{"formula": "TlAlSiO4", "sg": "R3c, #161", "case": "temperature: 300", "xc": "DFT (r2SCAN)", "r2SCAN phonon thermal conductivity κ_ph in the direction of best heat conduction at 300 K [W/(m·K)]": 1.90, "κ_L (avg., isotopically pure, 300 K, r2SCAN-BTE) [W/(m·K)]": 1.69, "Γ_4ph/Γ_total of heat-carrying phonons at 300 K (r2SCAN, BTE) [%]": 19.5, "Λ at κ_cum/κ_L = 0.5 (r2SCAN phonon BTE, 300 K) [nm]": 15.6, "a-axis lattice thermal conductivity at 300 K (r2SCAN, phonon BTE) [W/(m·K)]": 1.58, "lattice thermal conductivity along the b axis at 300 K (BTE, r2SCAN) [W/(m·K)]": 1.58}
{"formula": "ZnInAlO4", "sg": "Cmcm", "xc": "DFT (r2SCAN)", "r2SCAN phonon thermal conductivity κ_ph in the direction of best heat conduction at 300 K [W/(m·K)]": 20.78}
{"formula": "Ba2SrAu2Al2O5", "sg": "P1", "xc": "DFT (r2SCAN)", "r2SCAN phonon thermal conductivity κ_ph in the direction of best heat conduction at 300 K [W/(m·K)]": 0.94}
{"formula": "Pb2Hf7O16", "sg": "R-3, #148", "case": "temperature: 300", "xc": "DFT (r2SCAN)", "r2SCAN phonon thermal conductivity κ_ph in the direction of best heat conduction at 300 K [W/(m·K)]": 2.48, "κ_L (avg., isotopically pure, 300 K, r2SCAN-BTE) [W/(m·K)]": 2.32, "Γ_4ph/Γ_total of heat-carrying phonons at 300 K (r2SCAN, BTE) [%]": 10.6, "Λ at κ_cum/κ_L = 0.5 (r2SCAN phonon BTE, 300 K) [nm]": 19.8, "a-axis lattice thermal conductivity at 300 K (r2SCAN, phonon BTE) [W/(m·K)]": 2.24, "lattice thermal conductivity along the b axis at 300 K (BTE, r2SCAN) [W/(m·K)]": 2.24}
{"formula": "Tl2Ta2Si3O12", "sg": "P2_13, #198", "case": "temperature: 300", "xc": "DFT (r2SCAN)", "r2SCAN phonon thermal conductivity κ_ph in the direction of best heat conduction at 300 K [W/(m·K)]": 0.84, "κ_L (avg., isotopically pure, 300 K, r2SCAN-BTE) [W/(m·K)]": 0.84, "Γ_4ph/Γ_total of heat-carrying phonons at 300 K (r2SCAN, BTE) [%]": 16.2, "Λ at κ_cum/κ_L = 0.5 (r2SCAN phonon BTE, 300 K) [nm]": 1.4, "a-axis lattice thermal conductivity at 300 K (r2SCAN, phonon BTE) [W/(m·K)]": 0.84, "lattice thermal conductivity along the b axis at 300 K (BTE, r2SCAN) [W/(m·K)]": 0.84}
{"formula": "TlBiHf2(BO3)4", "sg": "R-3", "case": "temperature: 300", "xc": "DFT (r2SCAN)", "r2SCAN phonon thermal conductivity κ_ph in the direction of best heat conduction at 300 K [W/(m·K)]": 2.10, "κ_L (avg., isotopically pure, 300 K, r2SCAN-BTE) [W/(m·K)]": 1.64, "Γ_4ph/Γ_total of heat-carrying phonons at 300 K (r2SCAN, BTE) [%]": 13.2, "Λ at κ_cum/κ_L = 0.5 (r2SCAN phonon BTE, 300 K) [nm]": 8.8, "a-axis lattice thermal conductivity at 300 K (r2SCAN, phonon BTE) [W/(m·K)]": 2.10, "lattice thermal conductivity along the b axis at 300 K (BTE, r2SCAN) [W/(m·K)]": 2.10}
{"formula": "Ca2MoRe2O12", "sg": "C2/c", "case": "temperature: 300", "xc": "DFT (r2SCAN)", "r2SCAN phonon thermal conductivity κ_ph in the direction of best heat conduction at 300 K [W/(m·K)]": 1.38, "κ_L (avg., isotopically pure, 300 K, r2SCAN-BTE) [W/(m·K)]": 1.27, "Γ_4ph/Γ_total of heat-carrying phonons at 300 K (r2SCAN, BTE) [%]": 8.9, "Λ at κ_cum/κ_L = 0.5 (r2SCAN phonon BTE, 300 K) [nm]": 13.4, "a-axis lattice thermal conductivity at 300 K (r2SCAN, phonon BTE) [W/(m·K)]": 1.15, "lattice thermal conductivity along the b axis at 300 K (BTE, r2SCAN) [W/(m·K)]": 1.38}
{"formula": "MgF2", "sg": "Pa-3, #205", "xc": "DFT (r2SCAN)", "r2SCAN phonon thermal conductivity κ_ph in the direction of best heat conduction at 300 K [W/(m·K)]": 9.76}
{"formula": "LaMg2NbN4", "sg": "P3_121, #152", "case": "temperature: 300", "xc": "DFT (r2SCAN)", "r2SCAN phonon thermal conductivity κ_ph in the direction of best heat conduction at 300 K [W/(m·K)]": 2.94, "κ_L (avg., isotopically pure, 300 K, r2SCAN-BTE) [W/(m·K)]": 2.62, "Γ_4ph/Γ_total of heat-carrying phonons at 300 K (r2SCAN, BTE) [%]": 9.4, "Λ at κ_cum/κ_L = 0.5 (r2SCAN phonon BTE, 300 K) [nm]": 37.6, "a-axis lattice thermal conductivity at 300 K (r2SCAN, phonon BTE) [W/(m·K)]": 2.45, "lattice thermal conductivity along the b axis at 300 K (BTE, r2SCAN) [W/(m·K)]": 2.45}
{"formula": "Ca2CrRe2O12", "sg": "C2/c, #15", "case": "temperature: 300", "xc": "DFT (r2SCAN)", "r2SCAN phonon thermal conductivity κ_ph in the direction of best heat conduction at 300 K [W/(m·K)]": 1.15, "κ_L (avg., isotopically pure, 300 K, r2SCAN-BTE) [W/(m·K)]": 1.08, "Γ_4ph/Γ_total of heat-carrying phonons at 300 K (r2SCAN, BTE) [%]": 9.6, "Λ at κ_cum/κ_L = 0.5 (r2SCAN phonon BTE, 300 K) [nm]": 10.4, "a-axis lattice thermal conductivity at 300 K (r2SCAN, phonon BTE) [W/(m·K)]": 1.06, "lattice thermal conductivity along the b axis at 300 K (BTE, r2SCAN) [W/(m·K)]": 1.03}
{"formula": "TlLaSiO4", "sg": "P212121", "case": "temperature: 300", "xc": "DFT (r2SCAN)", "r2SCAN phonon thermal conductivity κ_ph in the direction of best heat conduction at 300 K [W/(m·K)]": 1.59, "κ_L (avg., isotopically pure, 300 K, r2SCAN-BTE) [W/(m·K)]": 1.58, "Γ_4ph/Γ_total of heat-carrying phonons at 300 K (r2SCAN, BTE) [%]": 7.3, "Λ at κ_cum/κ_L = 0.5 (r2SCAN phonon BTE, 300 K) [nm]": 18.5, "a-axis lattice thermal conductivity at 300 K (r2SCAN, phonon BTE) [W/(m·K)]": 1.52, "lattice thermal conductivity along the b axis at 300 K (BTE, r2SCAN) [W/(m·K)]": 1.59}